Simulation summary

formula	space group	case	method	remark	result
Sc4ZrZn	P4/mmm, #123	-	r²SCAN	-	electronic DOS in a window of about ±0.4 eV centered on the Fermi energy 1.191 states/eV per atom
Ta2CoSi2	C2/m, #12	manganese incorporated on the cobalt sublattice, site fraction 1/6	HSE12s	-	electronic DOS in a window of about ±0.4 eV centered on the Fermi energy 0.311 states/eV per atom
A15 Mo3Pt	Pm-3n	Ga substituting for Mo, 1 in 24	r2SCAN+SOC	-	electronic DOS in a window of about ±0.4 eV centered on the Fermi energy 0.923 states/eV per atom
ZrTi2NiSi4	Pm	neutral Zr vacancy, 32-atom cell	LDA	-	electronic DOS in a window of about ±0.4 eV centered on the Fermi energy 0.587 states/eV per atom
Hf4CuZn	P4/mmm, #123	platinum incorporated on the copper sublattice, site fraction 1/4	revTPSS	-	electronic DOS in a window of about ±0.4 eV centered on the Fermi energy 0.663 states/eV per atom
Sc2Mn3Al	R-3m, #166	magnesium incorporated on the scandium sublattice, site fraction 1/8	PBEsol	-	electronic DOS in a window of about ±0.4 eV centered on the Fermi energy 0.984 states/eV per atom
Sr2Ag3ZnAl4	P-4m2, #115	-	optB88-vdW	-	electronic DOS in a window of about ±0.4 eV centered on the Fermi energy 0.486 states/eV per atom
YV6Sn6	P6/mmm, #191	gallium incorporated on the tin sublattice (6-fold site), site fraction 1/18	PBEsol	-	electronic DOS in a window of about ±0.4 eV centered on the Fermi energy 0.649 states/eV per atom
ErPt2 Laves phase	-	zirconium incorporated on the erbium sublattice, site fraction 1/8	PBEsol	not the ground state; doubtful	electronic DOS in a window of about ±0.4 eV centered on the Fermi energy 1.956 states/eV per atom; total spin magnetic moment of the cell 17.81 Bohr magnetons
Ga3AlN3As	Pm	Hg substituting for Ga (site 4 of 6), 1 in 12	r²SCAN	-	electronic DOS in a window of about ±0.4 eV centered on the Fermi energy 0.043 states/eV per atom
Mg4In2N	I4_1/amd, #141	neutral missing magnesium atom (11-fold site), simulation box of 28 atoms	optB88-vdW	-	electronic DOS in a window of about ±0.4 eV centered on the Fermi energy 0.268 states/eV per atom
VAu6Cu	Pmmm, #47	platinum incorporated on the copper sublattice, site fraction 1/4	r²SCAN	doubtful: the cells may be in different spin or electronic states, so their differences needn't come from the stated change	electronic DOS in a window of about ±0.4 eV centered on the Fermi energy 0.564 states/eV per atom
Nb4CuSi	P4/mcc, #124	-	SG4	-	electronic DOS in a window of about ±0.4 eV centered on the Fermi energy 0.868 states/eV per atom
In3Bi3Se8	R-3m	Te substituting for Bi, 1 in 6	r2SCAN+SOC	-	electronic DOS in a window of about ±0.4 eV centered on the Fermi energy 0.271 states/eV per atom
W3VS7Se	P3m1	-	HSE06+D3(BJ)	-	electronic DOS in a window of about ±0.4 eV centered on the Fermi energy 0.059 states/eV per atom; spin polarisation of the electronic states near the Fermi level 13.57 %; largest single-site spin moment (m_max) 1.113 Bohr magnetons
Ti3Sn	Pm-3m	-	optB88-vdW	-	electronic DOS in a window of about ±0.4 eV centered on the Fermi energy 1.537 states/eV per atom